DFT results

Crystal & Space group & System & Theory & Superconducting temperature with 0.1 electrons per atom [K] & Superconducting temperature by anisotropic theory with 0.1 electrons per atom [K] & Electron-phonon coupling λ with 0.1 electrons per atom & Logarithmic mean energy of the phonons that couple with 0.1 electrons per atom [meV] \\
\hline
TlRbO2 & R-3m & carriers: electrons, per-atom: 0.1 & PBEsol & 5.2 & 5.3 & 0.60 & 20.5 \\